| crystal | space group | case | functional | result |
|---|---|---|---|---|
| Mg2STe | I-42d, #122 | neutral magnesium monovacancy, 32-site supercell | DSH | calculated widest gap near the Fermi level 2.812 eV; calculated gap between filled and empty levels 2.812 eV |
| Mg2CdZn2Se5 | I-4m2, #119 | neutral magnesium monovacancy, 30-site supercell | hybrid DFT (HSE06) | calculated widest gap near the Fermi level 1.902 eV; calculated gap between filled and empty levels 0.000 eV; net spin moment of the cell 2 μB; largest spin moment on one atom 0.306 μB |
| CuI | - | isolated sheet | hybrid DFT (HSE06) | calculated widest gap near the Fermi level 3.427 eV; calculated gap between filled and empty levels 3.427 eV |
| NaAgF2 | P63/mmc | K substituting for Na, 1 in 8 | DD-PBE0 | calculated widest gap near the Fermi level 4.970 eV; calculated gap between filled and empty levels 4.970 eV |